We ran DFT (PBEsol) on rs-MgO ((001)-oriented film under +2% biaxial strain, space group I4/mmm) (remark: not checked against measurements) and found that its calculated band gap is 4.35 eV. We ran HSE06 on r2SCAN+rVV10 geometries on rutile TiO2 with 1 Al for Ti and 1 Ta for Ti in 8 formula units (lowest arrangement found, (110) film at 0% biaxial strain, space group Cm) (remark: not checked against measurements; for one orientation of the dopants) and found that its calculated band gap is 3.56 eV. We ran DFT-LDA on Sr4Hf3O10 in P21/c (remark: this method missed its lab check; the Ruddlesden-Popper cell can't hold tilts that may lower it) and found that its calculated band gap is 4.18 eV. We ran HSE06 on r2SCAN+rVV10 geometries on polar orthorhombic (Pca21) Hf0.5Zr0.5O2 with Y on 3.12% of the cation sites and Ta on 3.12% of the cation sites (stress-free, one quasi-random Hf15Zr15YTaO64 cell, uniform polarization reversal through the tetragonal structure) and found that its calculated band gap (at the transition state) is 5.52 eV.